MgBr2, 2D form
functional: AM05
conduction band minimum below the vacuum level: 2.20 eV

SnS, 2D form, ε_biax = +1.5% in plane
functional: BLYP
conduction band minimum below the vacuum level: 2.80 eV

Cr2I2ClBr3, 2D form
functional: HSE06
remark: doubtful
conduction band minimum below the vacuum level: 4.62 eV

Sc2Ge2S5, 2D form
functional: LAK
conduction band minimum below the vacuum level: 4.78 eV